Computed values

Calculations on PtSn₄S₃Se₇ (Cm, #8) with HISS (remark: doubtful: differences from other cells or methods may come from unequal k-meshes, smearings or other settings) yield a hole effective mass (harmonic mean over directions) of 0.601 mₑ.
With HSE, we obtain for the barium calcium selenide BaCa₃Se₄ (P4/mmm, #123) a theoretical largest energy gap near the Fermi level of 2.841 eV and a theoretical HOMO-LUMO energy gap ΔE_HL of 2.841 eV.
With HSE, we obtain for the indium gallium aluminum phosphide InGa₂AlP₄ (P3m1, #156) an E_form of -0.5 eV atom⁻¹.
With r²SCAN, we obtain for a (100) slab of lanthanum palladium nickel germanide LaPdNiGe₂ (P4/nmm, #129) (8.4 Å slab) an average nearest-neighbor distance ⟨d_NN⟩ of 2.548 Å, a vertical distance between the film's topmost and bottommost nuclei of 6.600 Å and a shortest interatomic distance d_min of 2.342 Å.
Calculations on a 2D form of Pt₂Nb₂Se₃STe₄ with GGA-PBEsol (remark: doubtful: a reported test of magnetic order or of stability may not show what is said of it) yield an enthalpy of mixing from the two-dimensional end members NbPtSe₂Te₂ and NbPtS₂Te₂ of the same structure type of -0.992 meV atom⁻¹.
With GGA-PBEsol, we obtain for the IrCs₂Cl₄Br₂(100) surface (I4/mmm, #139) (11.1 Å slab) a surface energy σ of 0.1 J/m^2.
Calculations on nitrogen at the oxygen position (NO) (site 2 of 7) in CoBaP₂O₇ (P1̄, #2) (7.14% N doping) with HSE yield a theoretical largest energy gap near the Fermi level of 2.657 eV, a net μ_spin per cell of 7 μ_B and a largest on-site spin moment of 2.894 μ_B.
Calculations on a neutral Br interstitial in RbVOBr4 (C2) (28-atom cell) with rVV10 yield a net μ_spin per cell of 1 μ_B.
With r²SCAN, we obtain for a neutral missing nitrogen atom (VN) (next to 6 Zr) in calcium zirconium nitride CaZr₃N₄ (P6₃/mmc, #194) (supercell size: 48 atoms) an average DOS within approximately ±0.4 eV of the Fermi level of 0.253 states/eV per atom.
Calculations on the platinum bismuth selenide PtBi₂Se (R3̄m, #166) with r²SCAN yield a unit-cell edge length a of 4.011 Å, a lattice parameter c of 21.84 Å, a density of 11.33 g cm⁻³, an average nearest-neighbor distance ⟨d_NN⟩ of 2.884 Å and a shortest interatomic distance d_min of 2.818 Å.
Calculations on Y substituting for Mg in Mg2CdZn2O5 (I-4m2) (1 in 10) with r²SCAN yield a substitutional energy of -1.3 eV.
With GGA-PBEsol, we obtain for the Eu-Zn-Cu-Ga compound Eu₂ZnCu₃Ga₄ (Cm, #8) a density of 7.889 g cm⁻³, an average nearest-neighbor distance ⟨d_NN⟩ of 2.575 Å, a Cu–neighbour distance averaged over the 4 closest atoms of 2.443 Å and a Zn–neighbour distance averaged over the 4 closest atoms of 2.518 Å.
Calculations on the Mn-Fe-Al compound Mn₇FeAl₈ (I4/mmm, #139) (short dopant–dopant distance) with GGA-PBEsol yield an average DOS within approximately ±0.4 eV of the Fermi level of 0.860 states/eV per atom, a spin polarization around the Fermi energy of -64.86 %, a net μ_spin per cell of 27.14 μ_B and a largest on-site spin moment of 2.163 μ_B.
With GGA-PBEsol, we obtain for a (112̄0) slab of Mo-Ru-Cu-Al compound Mo₂Ru₄CuAl (R3̄m, #166) (10.6 Å slab) an average DOS within approximately ±0.2 eV of the Fermi level of 0.593 states/eV per atom.
With r²SCAN, we obtain for the La-Pt-Ag-Sn compound La₂Pt₃AgSn₄ (P4̄m2, #115) an average DOS within approximately ±0.4 eV of the Fermi level of 0.427 states/eV per atom.
With HSE, we obtain for a sheet of Ge2SnF8 a theoretical largest energy gap near the Fermi level of 5.017 eV and a theoretical HOMO-LUMO energy gap ΔE_HL of 5.017 eV.
Calculations on a (001) slab of tantalum arsenide TaAs₂ (I4/mmm, #139) (8.5 Å slab) with r²SCAN yield an electron work function of 4.9 eV.
With r2SCAN+D3(BJ), we obtain for Se substituting for S (5-fold site) in Na3POS3 (Cmc21) (16.7% Se) a theoretical largest energy gap near the Fermi level of 3.152 eV and a theoretical HOMO-LUMO energy gap ΔE_HL of 3.152 eV.
With rev-vdW-DF2, we obtain for a (001) slab of Ir-Rh compound Ir₅Rh₄ (Immm, #71) (5.7 Å slab) an average DOS within approximately ±0.2 eV of the Fermi level of 1.469 states/eV per atom.
With DD-r2SCANH, we obtain for the barium tungsten oxide BaWO₄ (P2₁/m, #11) a theoretical largest energy gap near the Fermi level of 4.561 eV and a theoretical HOMO-LUMO energy gap ΔE_HL of 4.561 eV.
With SevenNet-0+D3(BJ) (machine-learned potential), we obtain for Bi₂Si₂O₇ (C2/m, #12) an E_form of -2.2 eV atom⁻¹.
Calculations on the Mn-Ni-Al compound Mn₂NiAl₃ (P4/mmm, #123) with GGA-PBEsol yield a net magnetic moment μ of 0.7 μB per atom.
Calculations on a thin film exposing the (001) face of Sc-Zn-In compound ScZnIn₂ (film thickness ca. 7 Å, {0001} surface in the underlying hexagonal setting, Ga substitution at the outermost In positions) with HISS+SOC yield an average DOS within approximately ±0.2 eV of the Fermi level of 0.462 states/eV per atom.
Calculations on iridium at the platinum position (IrPt) (site 1 of 2) in Pt-Cu compound Pt₄Cu₃ (I4/mmm, #139) (1 in every 20 substituted) with r²SCAN yield a unit-cell edge length a of 2.744 Å, a lattice parameter c of 25.42 Å, an avg. dopant–NN distance (12 neighbors) of 2.705 Å and a change in average atomic volume of -0.197 %.